{"compound": "Pd3FeZr2", "space_group": "R-3m", "method": "PET-OMat-S (machine-learned potential)", "Voigt–Reuss–Hill shear modulus [GPa]": 57.13, "VRH Young's modulus [GPa]": 151.7, "elastic stiffness constant C11 [GPa]": 225.4, "elastic stiffness constant C12 [GPa]": 92.97, "elastic stiffness constant C13 [GPa]": 106.3, "elastic stiffness constant C33 [GPa]": 262.8}